First-principles data

* V_O defect in the interface region of GeO2 on Ge(001), 2.7 Å into the amorphous GeO2 from interface 1, at a site bonded to 2 Ge: TASK (remark: one site in one model; a metastable level in HSE06; includes a wider rearrangement of the stack; the carrier is trapped on other atoms nearby; its rebonding leaves an atom further out short of a bond; not converged with the cell's size; a charge may be bound only by the small cell; the same calculation in HSE06 missed its lab check) transition level above valence band of Ge (-1/-2) 0.20 eV